Simulation summary

With rev-vdW-DF2, we obtain for trigonal (PCl3)(PI3) (P31m) a density of 3.00 g/cm³.